{"compound": "rocksalt InTe", "system": "under biaxial strain of +1.2% in the (111) plane", "method": "PBEsol", "density of states N(E) averaged over approximately EF ± 0.2 eV [states/eV per atom]": 0.471, "mean Fermi velocity ⟨vF⟩ [10⁵ m/s]": 9.876, "energy relative to the unstrained structure [meV atom⁻¹]": 1.609, "average in-plane stress (tensile positive) [GPa]": 0.724}
{"compound": "NbNi2", "space_group": "Immm", "method": "HSE06", "density of states N(E) averaged over approximately EF ± 0.2 eV [states/eV per atom]": 0.447, "mean Fermi velocity ⟨vF⟩ [10⁵ m/s]": 5.990}
{"compound": "HgZr₅", "space_group": "P4/mmm", "method": "LDA", "density of states N(E) averaged over approximately EF ± 0.2 eV [states/eV per atom]": 1.022}
{"compound": "Sc₂SeP", "space_group": "P6₃/mmc", "method": "HSE06", "density of states N(E) averaged over approximately EF ± 0.2 eV [states/eV per atom]": 0.379}
{"compound": "PtAgIn6", "space_group": "P-6m2", "method": "r2SCAN", "remark": "doubtful: it relaxed to a cell whose proportions differ from the given one's by over 8%", "density of states N(E) averaged over approximately EF ± 0.2 eV [states/eV per atom]": 0.397}
{"compound": "SnNi₃N", "space_group": "Pm3̄m", "system": "(111) biaxial strain, ε∥ = +3%, ε⊥ = 0", "method": "HSE06", "density of states N(E) averaged over approximately EF ± 0.2 eV [states/eV per atom]": 0.435, "energy relative to the unstrained structure [meV atom⁻¹]": 23.86, "average in-plane stress (tensile positive) [GPa]": 10.35}
{"compound": "NiRhMo₂", "space_group": "Pmmm", "method": "r2SCAN", "density of states N(E) averaged over approximately EF ± 0.2 eV [states/eV per atom]": 0.731, "mean Fermi velocity ⟨vF⟩ [10⁵ m/s]": 3.650, "polycrystalline shear modulus in the Voigt-Reuss-Hill approximation [GPa]": 123.7, "Hill Young's modulus EH [GPa]": 322.2, "Voigt-Reuss-Hill Poisson ratio ν_VRH": 0.302, "polycrystalline longitudinal sound velocity [km/s]": 6.404}
{"compound": "ZrNiCuAl", "space_group": "F-43m", "method": "WC", "density of states N(E) averaged over approximately EF ± 0.2 eV [states/eV per atom]": 0.444, "mean Fermi velocity ⟨vF⟩ [10⁵ m/s]": 3.763}
{"compound": "RhSrGe₃", "space_group": "I4mm", "system": "at 5 GPa", "method": "vdW-DF-cx", "density of states N(E) averaged over approximately EF ± 0.2 eV [states/eV per atom]": 0.338}
{"compound": "MoTi3Si4", "space_group": "Pmm2", "method": "PBEsol", "density of states N(E) averaged over approximately EF ± 0.2 eV [states/eV per atom]": 0.514, "polycrystalline shear modulus in the Voigt-Reuss-Hill approximation [GPa]": 79.49, "Hill Young's modulus EH [GPa]": 204.5, "Voigt-Reuss-Hill Poisson ratio ν_VRH": 0.286, "polycrystalline longitudinal sound velocity [km/s]": 7.257, "polycrystalline transverse sound velocity [km/s]": 3.970}
{"compound": "Al₂Y₆C", "space_group": "Fm3̄m", "method": "PBEsol", "remark": "doubtful: the average over energy may be far from the value at the Fermi level itself, and can even change the other way", "density of states N(E) averaged over approximately EF ± 0.2 eV [states/eV per atom]": 0.656}
{"compound": "HfZrMoTe6", "space_group": "P3m1", "method": "r2SCAN+rVV10", "density of states N(E) averaged over approximately EF ± 0.2 eV [states/eV per atom]": 0.376}
{"compound": "VCuN₂", "space_group": "R3̄m", "method": "HSE06", "density of states N(E) averaged over approximately EF ± 0.2 eV [states/eV per atom]": 0.073}
{"compound": "Ag₂CuAu₃", "space_group": "C2/m", "system": "ε = +3% along [010], all other strain components zero", "method": "PBEsol", "density of states N(E) averaged over approximately EF ± 0.2 eV [states/eV per atom]": 0.274, "energy relative to the unstrained structure [meV atom⁻¹]": 7.480, "uniaxial stress (+ tensile, − compressive) [GPa]": 4.793}
{"compound": "Al₂LaYSi₂", "space_group": "P3̄m1", "system": "lattice parameters set to CaLaAl₂Si₂ values", "method": "TM", "density of states N(E) averaged over approximately EF ± 0.2 eV [states/eV per atom]": 0.279}
{"compound": "PdTi₅", "space_group": "Cmmm", "method": "LDA", "density of states N(E) averaged over approximately EF ± 0.2 eV [states/eV per atom]": 1.376}
{"compound": "Zn₂RuZr", "space_group": "P4/mmm", "method": "vdW-DF-cx", "density of states N(E) averaged over approximately EF ± 0.2 eV [states/eV per atom]": 0.589, "mean Fermi velocity ⟨vF⟩ [10⁵ m/s]": 4.851}
{"compound": "ScGe", "space_group": "Cmcm", "system": "under biaxial strain of +0.8% in the (001) plane", "method": "r2SCAN", "density of states N(E) averaged over approximately EF ± 0.2 eV [states/eV per atom]": 0.467, "mean Fermi velocity ⟨vF⟩ [10⁵ m/s]": 4.789, "energy relative to the unstrained structure [meV atom⁻¹]": 1.665, "average in-plane stress (tensile positive) [GPa]": 1.617}
{"compound": "AgAu₄Ti", "space_group": "C2/m", "method": "r2SCAN", "remark": "doubtful: the cells may differ in a second way, such as a distortion that only some of them made, so their differences needn't come from the stated change", "density of states N(E) averaged over approximately EF ± 0.2 eV [states/eV per atom]": 0.586, "ħω_p (directional average) [eV]": 4.428, "orientation-averaged ρλ product [10⁻¹⁶ Ω m²]": 13.26}
{"compound": "PdIrO₄", "space_group": "Cmmm", "system": "under biaxial strain of +1.5% in the (001) plane", "method": "LDA+SOC", "density of states N(E) averaged over approximately EF ± 0.2 eV [states/eV per atom]": 0.807, "maximum local spin moment [Bohr magnetons]": 0.000}
{"compound": "VTe₂", "space_group": "P3̄m1", "method": "HSE06+D3(BJ)", "density of states N(E) averaged over approximately EF ± 0.2 eV [states/eV per atom]": 0.385, "degree of spin polarisation around EF [%]": 44.26, "maximum local spin moment [Bohr magnetons]": 1.832}
{"compound": "Hf₂MgC", "space_group": "R3̄m", "method": "r2SCAN", "density of states N(E) averaged over approximately EF ± 0.2 eV [states/eV per atom]": 0.444, "mean Fermi velocity ⟨vF⟩ [10⁵ m/s]": 3.964, "ħω_p (directional average) [eV]": 3.620, "ωp ∥ c [eV]": 2.660, "orientation-averaged ρλ product [10⁻¹⁶ Ω m²]": 17.31, "product of resistivity and electron mean free path in the ab plane [10⁻¹⁶ Ω m²]": 14.30}
{"compound": "TiNbCuAl5", "space_group": "P4/mmm", "method": "vdW-DF-C09", "density of states N(E) averaged over approximately EF ± 0.2 eV [states/eV per atom]": 0.731}
{"compound": "CuZrHf", "space_group": "P4/nmm", "method": "revTPSS", "density of states N(E) averaged over approximately EF ± 0.2 eV [states/eV per atom]": 0.605}